Calculated properties

| Compound | Space group | Case | Method | Result |
|---|---|---|---|---|
| Ba3Nb2O7 | I4/mmm | Sb substituting for Nb, 1 in 4 | DFT-HSE06 | density of states within about 0.4 eV of the Fermi level 0.250 states/eV per atom |
| Cu₈Mg₃Sr | P3m1 | - | DFT-PBEsol | density of states within about 0.4 eV of the Fermi level 0.356 states/eV per atom |
| AlAu₃Mn₂ | P4mm | Ag_Au center (next to 4 Al, 1 Au and 5 Mn), 1 in 12 | DFT-HSE06 | density of states within about 0.4 eV of the Fermi level 0.222 states/eV per atom; spin polarisation near the Fermi level 4.95 %; net spin moment of the cell 35.71 μB; largest spin moment on one atom 4.450 μB |
| Zn₄YCa | Immm | neutral Vac_Y center, 24-atom cell | r²SCAN+rVV10+SOC | density of states within about 0.4 eV of the Fermi level 0.600 states/eV per atom |
| GaLa₃O | P4/mmm | neutral Hᵢ center, 25-atom cell | DFT (LDA) | density of states within about 0.4 eV of the Fermi level 0.799 states/eV per atom |
| Zr₃Y₅N₈ | R-3m | neutral Vac_Zr center, 32-atom cell | r²SCAN+SOC | density of states within about 0.4 eV of the Fermi level 0.121 states/eV per atom |
| Ni₂HfSi₂ | I4/mmm | W_Hf center, 1 in 9 | optPBE-vdW | density of states within about 0.4 eV of the Fermi level 0.541 states/eV per atom |
| FeRe | Pmma | - | DFT-r2SCAN | density of states within about 0.4 eV of the Fermi level 0.938 states/eV per atom |